Calculated properties

When the initial uptake of MoCl5 after the inhibitor (dimethylamino)trimethylsilane (100 Pa; a layer with a one-molecule gap in each cell wherever it stays) on clean C54 TiSi2(001) versus amorphous SiO2 with 4.1 OH groups per nm² (partial pressure of the precursor: 10 Pa) is calculated with transition-state theory on optB88-vdW//r2SCAN+rVV10 (no better than guessing on published processes) (remark: r2SCAN+rVV10 missed its lab check on sticking probabilities; first steps on ideal surfaces, not a film's selectivity; one patch of a glass that a learned potential made; the slab has a lower form; this approach missed its lab check on selectivity), the log10 of the uptake rate ratio, TiSi2(001) versus SiO2, 250 °C is 5.6.